- Br2FNbO in No. 5: HSE06+D3(BJ) mean atomic volume 22.6 A^3/atom
- ordered GaTe0.5Se0.5 in No. 160, biaxial ε_∥ = +1.5%, (0001) plane: DFT-LDA mean atomic volume 26.5 A^3/atom
- Co4Ga3In3Mn2 in No. 139: r2SCAN meta-GGA (remark: doubtful) mean atomic volume 14.4 A^3/atom
- MoNbV2 in No. 216: PET-OMAD-S (machine-learned potential) mean atomic volume 14.7 A^3/atom
- SSe2Sn4Te in No. 10: DFT-LDA mean atomic volume 26.3 A^3/atom
- Cu3Sc3SeS5 in P31m: SOGGA (remark: doubtful: it relaxed to a cell whose proportions differ from the given one's by over 8%) mean atomic volume 19.7 A^3/atom
- AsAuGe in No. 5: GGA-PBEsol mean atomic volume 21.2 A^3/atom
- LiRhSnZr in No. 216, biaxial ε_∥ = -2.25%, (001) plane: DFT-LDA mean atomic volume 15.7 A^3/atom
- SrCaBr2 in R-3m, +1.5% uniaxial strain along [1-100]: PET-OMat-S (machine-learned potential) mean atomic volume 43.2 A^3/atom
- FIrS in No. 156, external pressure of 2 GPa: vdW-DF-C09 mean atomic volume 14.3 A^3/atom
- Al5Co4InNi2 in No. 139: HISS mean atomic volume 11.8 A^3/atom
- ZrFe5 in F-43m: HSE06 hybrid DFT mean atomic volume 14.1 A^3/atom